Calculated properties

PBEsol on HSE06 geometries predicts that La on Zr's site next to Ta on Zr's site in monoclinic ZrO2 in P21/c (charge +1, spin 1/2, about C1 symmetry) (remark: a lower, rearranged state exists) has a net unpaired spin on all lanthanum atoms combined of 0.02 electrons, a net unpaired spin on all oxygen atoms combined of 1.00 electrons, a net unpaired spin on all tantalum atoms combined of -0.01 electrons and a net unpaired spin on all zirconium atoms combined of -0.01 electrons.